Calculated properties

BaAg2As2 in I4/mmm, no. 139 by PBE (remark: doubtful: it includes the strain energy of another functional's geometry) => energy of formation -0.52 eV/atom
Sn2SeS3, neutral missing selenium atom in a sheet, 36-atom cell by HSE06 (remark: doubtful: the cell's symmetry or starting geometry may have kept it from a lower structure) => work function 5.10 eV
FeCoNi in I4mm, no. 107, neutral cobalt-on-iron antisite defect, 27-atom cell, from the pure elements by PET-OMat-S (machine-learned potential) => defect formation energy 0.00 eV
Ga3AlP2As2 in Cm, (010) surface, 5.9 Å film by PBEsol => mean distance to the nearest neighbour 2.369 Å, distance between the film's outermost nuclei 4.519 Å, shortest distance between two atoms 2.323 Å